First-principles data

## RuNi2Si6 (space group Immm, No. 71), (001) slab, 5.8 Å film
DFT-PBE results
surface energy: 1.57 J/m2

## Al3InB2P2As4 (space group C2)
PBE+D3(BJ) results
remark: doubtful: it includes the strain energy of another functional's geometry
energy of mixing from In2BPAs2 and Al2BPAs2 in the I-4m2 structure: 3.948 meV/atom

## cubic BaZrO3 (space group Pm-3m), neutral Ba vacancy, 35-atom cell, from the pure elements
SevenNet-0 (machine-learned potential) results
defect formation energy: 7.77 eV

## LiF2H (space group R-3m), neutral F vacancy, under -2% of biaxial strain in the (0001) plane (on the ordered crystal's own axes), 32-atom cell, from the pure elements
SevenNet-0+D3(BJ) (machine-learned potential) results
defect formation energy: 6.05 eV

## Na4H3F (space group P4/mmm, No. 123), (110) slab, 11.8 Å film
PBEsol+D3(BJ) results
electron affinity: 0.80 eV

## Nb3As (space group Pm-3n, No. 223), point defect Ge_As, 25% Ge
DFT-r2SCAN results
lattice constant a: 5.129 Å
mean distance from the doped site to its 12 nearest neighbours: 2.867 Å
change in volume per atom: 0.319 %

## Li2NbBiO6 (space group R-3, No. 148)
HSE06@PBE results
computed widest gap near the Fermi level: 2.689 eV
computed gap between filled and empty levels: 2.689 eV

## TiMoSi (space group Ima2, No. 46), point defect Ta_Mo, 25% Ta
r²SCAN+rVV10 results
density of states within about 0.4 eV of the Fermi level: 0.659 states/eV per atom

## rock-salt lithium chloride, (001) slab, 10.3 Å film
DFT-PBE results
computed smallest direct gap: 5.904 eV
measured: bulk LiCl (Fm-3m): band gap 9.33 eV

## Ta5MoC6 (space group C2/m, No. 12), (100) slab, 4.7 Å film
DFT-PBEsol results
work function: 4.33 eV

## MnP-type platinum monosilicide, (100) slab, 8.5 Å film
RPBE results
remark: doubtful: it includes the strain energy of another functional's geometry
surface energy: 1.38 J/m2

## SrCd3F8 (space group Pm-3m, No. 221)
DFT-PBEsol results
volume: 13.8 Å³/atom

## potassium bismuthate (space group R-3c, No. 167), (11-20) slab, 6.0 Å film
DFT-PBE results
electron affinity: 5.51 eV

## SnPtSSe3 (space group C2/m, No. 12), isolated sheet, 2 layers
rev-vdW-DF2 results
electron affinity: 5.21 eV

## Be6MnFeCo2Zn6 (space group I-42m, No. 121)
DFT (LDA) results
volume: 10.2 Å³/atom

## WMo, (100) film, about 8 Å thick
DFT-PBEsol results
work function: 4.14 eV

## GdYGe2 (space group Amm2, No. 38), (010) slab, 4.3 Å film
PBEsol+U results
remark: doubtful: it includes the strain energy of another functional's geometry
surface energy: 1.80 J/m2

## IrNiSi (space group P-62m, No. 189)
DFT-PBEsol results
density of states within about 0.4 eV of the Fermi level: 0.528 states/eV per atom

## La2GeBr2 (space group R-3m, No. 166), isolated sheet, 2 layers
rev-vdW-DF2 results
ionization energy: 4.88 eV

## Zn4TeSeO2 (space group P-42m, No. 111)
MACE-MPA-0 (machine-learned potential) results
volume: 18.2 Å³/atom

## Ge3Si13 (space group Cm), In substituting for Si (site 6 of 13), 1 in 26
DFT-PBE results
substitution energy: 1.32 eV

## CoNi3Si8 (space group Pm-3m, No. 221), neutral point defect V_Ni, 24-atom cell, from the pure elements
DFT-PBEsol results
defect formation energy: 2.62 eV

## GaAl7As4Sb4 (space group Cm, No. 8), point defect Sn_Sb (site 4 of 4), 25% Sn
WC results
computed gap between filled and empty levels: 0.000 eV

## In2Ga2SbAs3 (space group R3m, No. 160), neutral point defect As_In (next to 3 As and 1 Sb), 32-atom cell
HSE03 results
remark: doubtful
computed gap between filled and empty levels: 0.025 eV